Q: What does DFT (PBEsol) give for the band of the symmetric Mo-O stretch of OH bonded to three Mo (one mode per cell) at the reacting site after the step H2O → OH* + H* (H2O dissociates at a bond to H) on Mo(110), with half a layer of O in threefold hollows (2×1) (1.1 nm² cell) (remark: the product may have lower forms)?
A: The d_avg of the bonds involved in the stretching mode is 2.123 Å.

Q: What does transition-state theory on HSE06-D3(BJ)//r²SCAN+rVV10 with a ωB97M-V cluster correction give for the reaction N-Zr(NH2)2(NMe2)* + NH3 → N-Zr(NH2)3* + HNMe2 (co-reactant's ligand exchange; following N-H* + Zr(NMe2)4 → N-Zr(NMe2)3* + HNMe2 and then N-Zr(NMe2)3* + NH3 → N-Zr(NH2)(NMe2)2* + HNMe2 and then N-Zr(NH2)(NMe2)2* + NH3 → N-Zr(NH2)2(NMe2)* + HNMe2; the grafted Zr is bonded to one N, one NH and one NH2 of the surface) on β-Si3N4(0001) with 6.0 NH2 and 6.0 NH per nm² (1.50 nm² cell) (remark: r2SCAN+rVV10 missed its lab check on barriers)?
A: The base-10 logarithm of the forward reaction rate (s⁻¹ per vacant site) for the gaseous reactant at 1 Torr and 100 °C is -1.0, the base-10 logarithm of the forward reaction rate (s⁻¹ per vacant site) for the gaseous reactant at 1 Torr and 200 °C is -0.4, the base-10 logarithm of the forward reaction rate (s⁻¹ per vacant site) for the gaseous reactant at 1 Torr and 300 °C is 0.0, the base-10 logarithm of the forward reaction rate (s⁻¹ per vacant site) for the gaseous reactant at 1 Torr and 400 °C is 0.3, the log10 surface reaction rate constant (s⁻¹, from the adsorbed state, 100 °C) is 1.8 and the log10 surface reaction rate constant (s⁻¹, from the adsorbed state, 200 °C) is 4.1.

Q: What does HSE06 on r²SCAN geometries give for an In atom (neighbours O at 2.01, 2.12, 2.12, 2.27 and 2.31 Å; nearest metal Zn at 3.01 Å; 2.61 Å from the defect) at an O vacancy (charge +2; the missing O was bonded to 3 In and 1 Ga; nearest metals Ga at 2.3 Å, In at 2.6 Å, In at 2.6 Å, In at 2.6 Å and Zn at 2.7 Å) in amorphous In-Ga-Zn oxide (In:Ga:Zn = 4:1:1) (remark: such values missed their lab check, which had only other elements; a learned potential made the glass; the sign means little, as η is near 1)?
A: The quadrupole coupling constant C_Q of ¹¹⁵In is -388 MHz and the EFG asymmetry parameter η is 0.93.

Task: estimate the harmonic transition-state theory on RPBE//rev-vdW-DF2 result for Al(C2H5)2I* → Al(C2H5)2* + I*, Al/Cu-terminated θ-CuAl2(101) (remark: no saddle was found on the path).
Answer: log10 of the reverse rate constant in s⁻¹ at 300 °C, per site at unit coverages 13.1 and log10 of the reaction probability per incident gas molecule at 300 °C -0.1

Q: What does r²SCAN with half a core hole give for an O atom (neighbours In at 2.06 Å (which has 4 O), In at 2.16 Å (5 O), Zn at 2.16 Å (4 O), In at 2.34 Å (6 O); 2.42 Å from the defect) at an O vacancy (charge +2; the missing O was bonded to 2 In and 2 Zn; nearest metals Zn at 1.9 Å, Zn at 2.3 Å, In at 2.3 Å, In at 3.0 Å and Zn at 3.3 Å) in low-density a-InGaZnO4 (ρ = 4.75 g/cm³) (broadening = 1 eV, energy calibrated to expt. ZnO peak) (remark: not checked against measurements; a learned potential made the glass; the structure isn't a minimum in HSE06; includes a lasting rearrangement of the glass)?
A: The oxygen K-edge photoabsorption cross section at peak 1 of 3 is 1.04 Mb, the absolute height of the 2nd of 3 peaks in the oxygen K-edge absorption spectrum is 0.79 Mb and the photoabsorption cross-section σ at the 3rd of 3 O K-edge peaks is 0.78 Mb.

Task: estimate the HSE06 on r²SCAN geometries result for BAs (F-43m) with 3.12% of the B atoms replaced by Zn (1.1×10²¹ cm⁻³) (non-SOC calculation, ordered array of neutral impurities, host at its undoped r2SCAN lattice constants) (remark: not checked against measurements).
Answer: number of free holes contributed by each dopant atom 1 and calculated host bandgap before doping 1.825 eV

Q: What does r²SCAN+rVV10 on rev-vdW-DF2 geometries give for an ordered monolayer of the amine C8H19N (R-NH2 → RNH2*, R = octyl) on pristine TiC(100) (molecules packed at 3.57 per nm², 1 to a cell) (remark: not checked against measurements)?
A: The energy change per molecule on reaction of the gas with the uncoated surface (negative if energy is released) is -1.58 eV and the work function of the bare surface is 4.57 eV.

Q: What does r²SCAN on HSE06 geometries give for the Cl-Ta pair (Cl(O)–Ta(Zr)) in monoclinic zirconia (charge -1, spin 1/2, on the O site with 3 Zr at a mean 2.09 Å, about C1 symmetry, nucleus: Ta with 6 O at 2.09 to 2.32 Å and 1 Cl at 2.39 Å, part of the defect and with the most spin) (remark: this charge is never the stable one)?
A: The N↑ − N↓ in the atom's Voronoi cell is 0.670 electrons.

Q: What does rev-vdW-DF2 give for CH2CCHC(CH2)O adsorbed on Al/Ru-terminated RuAl(110)?
A: The nearest surface Ru distance from adsorbate C is 2.10 Å, the nearest surface Al distance from adsorbate C is 2.23 Å, the nearest surface Al distance from adsorbate O is 1.85 Å, the nearest surface Ru distance from adsorbate O is 2.24 Å, the longest C–C bond in the adsorbed species is 1.46 Å and the d_C–O of the adsorbed species is 1.38 Å.

Task: estimate the DFT (PBEsol) result for Au hopping between interstitial positions in B1 magnesium oxide (path: the lowest for long-range travel, charge +1) (remark: not checked against measurements).
Answer: activation barrier for hopping 0.39 eV, migration volume ΔVm = ∂Em/∂P 0.5 Å³, rate of change of the diffusion barrier with equibiaxial tensile strain in the (001) plane, lowest value over orientations -30 meV/%, strain derivative of the migration barrier for biaxial strain in the (001) plane (tensile positive), maximum over orientations 40 meV/%, min. dE_m/dε over orientations (uniaxial stress ∥ [110], tensile ε > 0) -16 meV/% and largest (most positive) strain coefficient of the migration energy among orientations, under uniaxial tension along [110] 38 meV/%

Task: estimate the TASK result for an O vacancy with added 2 H near the interface of amorphous SiO2 on β-Ga2O3(-201) (1.0 Å into the β-Ga2O3 from interface 1) (remark: one site in one model; a metastable level in HSE06; includes a wider rearrangement of the stack; its depth differs with its charge; the same calculation in HSE06 missed its lab check).
Answer: thermodynamic transition level ε(+2/+1) relative to the β-Ga2O3 VBM 3.47 eV and thermodynamic transition level ε(+1/0) relative to the β-Ga2O3 VBM 1.64 eV

Q: What does PBEsol on HSE06 geometries give for Se on Si's site next to Se on Si's site in diamond cubic Si (Fd-3m) (charge +1, spin 1/2, about D3d symmetry, nucleus: Se with 3 Si at 2.40 Å, part of the defect, 2.4 Å from the atom with the most spin, mean of 2 alike) (remark: probably depends on the cell's size; sensitive to the k-mesh; the isotropic part lacks core polarization; in a test radical the isotropic part was over 25% off the all-electron value)?
A: The A_iso(⁷⁷Se) is 486 MHz and the axial part b of the ⁷⁷Se hyperfine interaction (A∥ = a_iso + 2b) is 2.13 MHz.

Q: What does HSE06 on r²SCAN geometries give for an In atom (bonded to 5 O and 1 H; to 5 O without the defect; 1.93 Å from the defect) at an O vacancy with one H 3.7 Å away (charge +1; as H on metal; the missing O was bonded to 3 In and 1 Zn; the metals nearest to the vacant site are Zn at 1.6 Å, In at 2.1 Å, In at 2.6 Å, Zn at 3.0 Å and In at 3.0 Å) in amorphous In-Ga-Zn-O (In:Ga:Zn = 5:1:3) (remark: such values missed their lab check, which had only other elements; a learned potential made the glass)?
A: The quadrupole coupling constant C_Q of ¹¹⁵In is 129 MHz.

Task: estimate the hybrid DFT (HSE06) result for Ag incorporated on the Hf sublattice (Ag(Hf)) in HfZrO4 (HZO) (Pc, monoclinic) (polar orthorhombic phase, Hf and Zr in alternate (001) planes, charge -2, spin 1/2, about C1 symmetry, nucleus: O with 1 Hf at 2.01 Å, 1 Zr at 2.10 Å and 1 Ag at 2.16 Å, 2.16 Å from the atom with the most spin).
Answer: ¹⁷O principal hyperfine coupling constant (smallest in magnitude) -34.3 MHz, ¹⁷O HFC principal value Aii (second largest in magnitude) -34.9 MHz, largest-magnitude principal value of the ¹⁷O hyperfine tensor -97.0 MHz and core spin-polarisation contribution to A_iso(¹⁷O) 17.2 MHz

Task: estimate the DFT (PBEsol) result for Zn on Ta's site in rock-salt TaC (Fm-3m) (remark: not checked against measurements).
Answer: relaxation volume -0.5 Å³, dE_f/dε for biaxial strain in the (001) plane, tension positive 16 meV/% and dE_f/dε (uniaxial stress ∥ [100], tensile ε > 0) 7 meV/%

Q: What does DFT (r2SCAN) give for Pt hopping between interstitial positions in zinc blende gallium arsenide (path: the lowest for long-range travel, charge 0) (remark: this method missed its lab check)?
A: The lowest principal component of the activation elastic dipole tensor, transition state minus the orientation average of the ground state (positive if the crystal expands) is -2.9 eV, the second-largest eigenvalue of the migration dipole tensor P_sad − ⟨Pgs⟩, ground state averaged over its orientations, positive sign for dilation is -0.3 eV and the largest principal value of the saddle-point elastic dipole tensor relative to the orientationally averaged ground-state dipole tensor (positive for lattice expansion) is 1.1 eV.

Q: What does binary-encounter-Bethe (BEB) theory on G0W0 levels//ωB97X-D3(BJ) give for gaseous SiF2Br2 (name: dibromodifluorosilane) (remark: not checked against measurements)?
A: The electron energy at the ionization cross section maximum is 76 eV.

Q: What does transition-state theory on r²SCAN+rVV10 give for the reaction O-H* + FeCp2 → O-Fe(C5H5)* + CpH (first ligand exchange) on SiO2(101) surface (α-cristobalite) bearing 4.9 OH/nm² as single silanols (surface supercell of 1.63 nm²) (remark: this method missed its lab check on barriers; a higher saddle may lie on the way; a spin crossing wasn't calculated; a structure isn't fully relaxed; its electronic state is in doubt; the path was followed in a higher electronic state)?
A: The log10 k_ads→TS (k in s⁻¹) at 100 °C is -14.4, the log10 k_ads→TS (k in s⁻¹) at 200 °C is -8.6, the log10 k_ads→TS (k in s⁻¹) at 300 °C is -4.7 and the log10 k_ads→TS (k in s⁻¹) at 400 °C is -2.0.

Q: What does PBEsol on HSE06+D3(BJ) geometries give for an O dangling bond (backed by two Hf) (charge -1; 1.2 Å into the amorphous HfO2 from the interface; nearest its centre are O at 0.0 Å, Hf at 2.0 Å and Hf at 2.0 Å) in a stack of a-HfO2 on monolayer WS2 (remark: atoms' shifts narrowly missed their lab check; one small model of the interface)?
A: The defect-induced initial-state O 1s core-level shift for one atom 2.8 Å from the defect center is -0.30 eV, the defect-induced initial-state S 2p core-level shift for one atom 3.0 Å from the defect center is -0.33 eV, the defect-induced O 1s core-level binding energy shift (initial-state approximation, mean of 2 atoms at 3.1 Å from the defect centre) is -0.27 eV, the defect-induced initial-state S 2p core-level shift for one atom 3.5 Å from the defect center is -0.19 eV, the defect-induced initial-state S 2p core-level shift for one atom 3.6 Å from the defect center is -0.15 eV and the defect-induced initial-state Hf 4f core-level shift for one atom 3.6 Å from the defect center is -0.21 eV.

Q: What does hybrid DFT (HSE06) give for the Al-F pair (Al(La)–F(O)) in A-lanthanum oxide (charge 0, spin 1/2, on the O site with 6 La at a mean 2.73 Å, about C1 symmetry, nucleus: Al with 4 O at 1.79 to 1.81 Å, part of the defect, 3.95 Å from the atom with the most spin) (remark: the cell is far too small for this state; the isotropic part lacks core polarization)?
A: The ²⁷Al isotropic hyperfine coupling constant is 15.3 MHz and the ²⁷Al anisotropic hyperfine constant b (A∥ = a + 2b) is 0.36 MHz.

Task: estimate the PBEsol ΔSCF on r²SCAN+rVV10 geometries result for a surface Hf atom (bonded to 4 O and 4 F; 2.4 Å below the adsorbate-free surface's top heavy atom; one of 3 alike) beside intact adsorbed Ta(NMe2)5 on fluorinated (-111) face of monoclinic-phase HfO2 carrying 18.3 fluorine atoms per square nanometer (adsorbate coverage of 0.76 per nm²) (remark: its lab check passed, but had no case like this; the surface is metastable, as it has a lower form; a bond of the surface opens; less sure, as electrons probably drifted into a level that the hole pulls down; less sure for a transition metal in a compound).
Answer: ΔBE(Hf 4f7/2) vs. the substrate peak 0.69 eV

Task: estimate the HSE06-D3//r²SCAN+rVV10 result for SiH3(NMe2) adsorbed on Ge(100)-(2×1), with one SH and one H on each dimer, and every SH on the same side of the row (0.78 intact molecules per nm²) (remark: not checked against measurements; at best metastable, as a reacted form is lower in r2SCAN+rVV10).
Answer: ΔE_ads (negative means binding) -0.53 eV

Q: What does DFT-LDA give for rock-salt SrO with 1 Ba for Sr in 16 formula units (stress-free, space group Im-3m, pseudocubic axes a ≤ b ≤ c) (remark: the same calculation in PBEsol on the r2SCAN+rVV10 structure missed its lab check)?
A: The a-axis high-frequency permittivity ε∞ is 3.91, the electronic dielectric constant ε∞ along b is 3.91 and the high-frequency relative permittivity parallel to the c axis is 3.91.

Q: What does LC-ωPBE-D3(BJ)/SMD//B3LYP-D4 give for In–P bond cleavage in In(OH)2(H2O)-PH2 (a cluster model of InP) by HF in aqueous solution (with 1 additional explicit H₂O, etchant 1 mol/L, path beginning with the incoming ligand binding to the metal) (remark: this method missed its lab check; the metal has fewer neighbors than in many solids, so may react far more easily than its film; the metal may hold too few waters; ωB97M-V's barriers on metals are below measured ones)?
A: The effective activation Gibbs energy at 25 °C (maximum rise above the lowest preceding minimum, reactants and off-path minima included) is 78.3 kJ mol⁻¹ and the per-bond log10 TST rate (rate in s⁻¹) for 1 M etchant at T = 25 °C is -0.9.